Computed values

When the hydrogen–vacancy complex (Hᵢ–V_O) in low quartz (silica) (charge +1, atom: Si with 4 O at 1.58 to 1.82 Å, part of the defect) is calculated with r2SCAN ΔSCF (remark: such values missed their lab check; the frozen core may make Si's shifts 10 to 20% too large), the core-level Si 2p binding-energy shift (relative to the perfect crystal) is 1.76 eV, the initial-state part of the Si 2p shift (relative to the perfect crystal) is 1.85 eV and the final-state (screening) part of the Si 2p shift (relative to the perfect crystal) is -0.09 eV. We ran r2SCAN on r2SCAN+rVV10 geometries on reacted SF6 (split into F3S (on Co) and 3 × F (on Si)) on CoSi₂(111) without adsorbates, its outer trilayer consisting of one Co plane between two Si planes (θ = 0.91 nm⁻²) (remark: other products may be lower) and found that its work function with the adsorbate is 5.38 eV. We ran ωB97M-V//ωB97X-D3(BJ) on the gas-phase dissociation RuCpEt(CO)⁺ → RuCp(CO) + C2H5⁺ (remark: not checked against measurements) and found that its dissociation energy at 0 K is 3.91 eV. We ran DD-PBE0 on HSE06 geometries on N on C's site next to interstitial H in 4H-SiC [P63mc] (4H polytype, charge +1, spin 1/2, on the quasi-cubic site of C, about Cs symmetry, nucleus: Si with 4 C at 1.88 to 1.91 Å and 1 H at 2.00 Å, 2.0 Å from the atom with the most spin) (remark: this charge is never the stable one; the isotropic part lacks core polarization) and found that its isotropic ²⁹Si hyperfine coupling a is -45.8 MHz and its axial ²⁹Si hyperfine coupling b (A∥ = a + 2b) is 0.41 MHz. When Si solute at the Σ9 (221)[11̄0] STGB in fcc Ir (interstitial solute, areal density 2.25 nm⁻²) is calculated with PBEsol+SOC + Landauer transport (remark: the same calculation in r2SCAN missed its lab check on pure metals' clean boundaries; may not be converged), the specific resistance added to the clean boundary's is 0.062 fΩ m², the specific resistance is 0.734 fΩ m², the mean electron reflection probability is 57.9 % and the Landauer conductance per area is 0.7892 ×10¹⁵ S/m². When the decomposition of surface-bound CH₃CHCH₂ to surface-bound CH₂CHCH₂ and H on Rh(111) with 9.9 coadsorbed CO per nm² (slab area 1.01 × 10⁻¹⁴ cm² per cell) is calculated with RPBE//rev-vdW-DF2 (remark: not checked against measurements), the reaction energy (each species adsorbed separately) is -0.06 eV. We ran RPBE on r2SCAN geometries on Ru substituting for Hf in amorphous Hf₄₁Si₁₁N₄₈ (mean value over the sites sampled) (remark: not checked against measurements; a learned potential made the glass; some hops differ from the host atom's; some hops don't start from their lowest state; sites were chosen for an easy hop of the host's atom) and found that its binding energy to a neighbouring Hf vacancy (positive if they attract) is -0.45 eV. When gaseous WF5(NHMe2) (name: (dimethylamine)pentafluorotungsten) is calculated with ωB97M-V//ωB97X-D3(BJ) (remark: not checked against measurements), the adiabatic ionization energy is 7.99 eV. When Pca2₁ ZrO₂ with 3.12% Mg on cation sites, compensated by vacancies on 1.56% of O sites ((001) film, -3% biaxial strain, one Zr₃₁MgO₆₃ SQS) is calculated with r2SCAN+rVV10, the mean Bader charge of Mg is 1.76 e, the mean Bader charge of Zr is 2.68 e and the mean Bader charge of O is -1.35 e. We ran LAK on r2SCAN geometries on an O atom (bonded to 3 In and 1 Zn; 3.18 Å from the defect) at interstitial H (charge -1; as H on metal; nearest metals In at 1.8 Å, In at 2.0 Å, In at 2.8 Å, In at 3.0 Å and In at 3.4 Å) in amorphous indium gallium zinc oxide with an atomic ratio of In:Ga:Zn = 3:1:2 (remark: such values missed their lab check; a learned potential made the glass; usually not the lowest form at this charge; includes a lasting rearrangement of the glass) and found that its quadrupole coupling C_Q of ¹⁷O is -3.35 MHz. When O-site N in amorphous In-Zn mixed oxide ([In]:[Zn] = 1:1) (at an O site originally bonded to Zn at 1.96 Å, In at 2.09 Å, In at 2.14 Å, Zn at 2.22 Å, Fermi level at the conduction band minimum, against ½N2 and ½O2) is calculated with HSE06 (relaxed in HSE06) (remark: a learned potential made the glass; not checked against measurements, and a related check on crystals missed; one site in one model), the formation energy (charge 0) is 4.58 eV and the formation energy (charge -1) is 4.34 eV. We ran transition-state theory on optB88-vdW//r2SCAN+rVV10 on the reaction C3H9Si* + H2O → C3H10Si + OH* at a full inhibitor layer of (dimethylamino)trimethylsilane (bound by SiMe3(NMe2) → SiC3H9* + C2H6N*; 1.3 per nm²) on clean TiSi₂(001) with the C54 structure (surface cell area 1.57 nm², p = 10 Pa) (remark: r2SCAN+rVV10 missed its lab check on layers' densities and losses; the slab has a lower form; with estimated vibrations) and found that its log10 of the net rate per site in s⁻¹, ignoring competing reactions (150 °C) is 3.2, its log10 of the net rate per site in s⁻¹, ignoring competing reactions (250 °C) is 2.8, its log10 of the net rate per site in s⁻¹, ignoring competing reactions (350 °C) is 2.5 and its log10 of the net rate per site in s⁻¹, ignoring competing reactions (450 °C) is 2.3.